Task: estimate the DFT-r2SCAN result for Zr3ZnC [Pm-3m].
Answer: ρ<sub>calc</sub> 6.37 g/cc, E<sub>hull</sub> (compound itself excluded from the hull) 100 meV per atom, E<sub>coh</sub> 5.73 eV/atom and density of states at the Fermi level 0.47 per eV per atom

Q: What does r2SCAN+rVV10 give for Hg3Cd8NbSe12 [P1]?
A: The ρ<sub>calc</sub> is 6.11 g/cc, the E<sub>hull</sub> (compound itself excluded from the hull) is 126 meV per atom, the E<sub>coh</sub> is 2.70 eV/atom and the density of states at the Fermi level is 0.09 per eV per atom.

Task: estimate the r2SCAN+rVV10 result for TiRh3Zn2 [P-3m1].
Answer: ρ<sub>calc</sub> 10.00 g/cc, E<sub>hull</sub> (compound itself excluded from the hull) 18 meV per atom, E<sub>coh</sub> 5.01 eV/atom and density of states at the Fermi level 0.34 per eV per atom

Q: What does DFT-r2SCAN give for tetragonal Al<sub>5</sub>FeMn<sub>4</sub> [P4/mmm]?
A: The ρ<sub>calc</sub> is 4.99 g/cc, the E<sub>hull</sub> (compound itself excluded from the hull) is 12 meV per atom, the E<sub>coh</sub> is 3.85 eV/atom and the density of states at the Fermi level is 0.46 per eV per atom.